First-principles data

We ran DFT (r2SCAN) on ZrPd3In2 [P4/mmm] and found that its shear modulus is 40.6 GPa, its Young's modulus E is 110 GPa, its ν is 0.36, its density ρ is 9.80 g/cm³, its bulk modulus (K) is 129 GPa and its A^U is 0.78.
We ran DFT (r2SCAN) on Pd4PtIn [Cmmm] and found that its shear modulus is 49.3 GPa, its Young's modulus E is 136 GPa, its ν is 0.37, its density ρ is 13 g/cm³, its bulk modulus (K) is 181 GPa and its A^U is 1.6.
We ran r2SCAN+rVV10 on C25H24AgN8O3P [P1] and found that its shear modulus is 4.5 GPa, its Young's modulus E is 11.9 GPa, its ν is 0.34, its density ρ is 1.63 g/cm³, its bulk modulus (K) is 11.5 GPa and its A^U is 1.7.
When InSnMoO6 [P42nm] is calculated with r2SCAN+U, the shear modulus is 94.1 GPa, the Young's modulus E is 246 GPa, the ν is 0.31, the density ρ is 6.52 g/cm³, the bulk modulus (K) is 210 GPa and the A^U is 1.3.
We ran r2SCAN+rVV10 on C14H11N3O2 [P-1] and found that its shear modulus is 4.1 GPa, its Young's modulus E is 11.0 GPa, its ν is 0.33, its density ρ is 1.43 g/cm³, its bulk modulus (K) is 10.3 GPa and its A^U is 5.2.
When CoPtZnAl [F-43m] is calculated with DFT (r2SCAN), the shear modulus is 72.2 GPa, the Young's modulus E is 190 GPa, the ν is 0.32, the density ρ is 10.9 g/cm³, the bulk modulus (K) is 173 GPa and the A^U is 1.3.
We ran DFT (r2SCAN) on Y2Sc2BiP [I4mm] and found that its shear modulus is 47.5 GPa, its Young's modulus E is 118 GPa, its ν is 0.24, its density ρ is 5.85 g/cm³, its bulk modulus (K) is 74.9 GPa and its A^U is 0.25.
We ran DFT (r2SCAN) on Sr3ScNb2O9 [P-3m1] and found that its shear modulus is 94.5 GPa, its Young's modulus E is 240 GPa, its ν is 0.27, its density ρ is 5.34 g/cm³, its bulk modulus (K) is 173 GPa and its A^U is 0.23.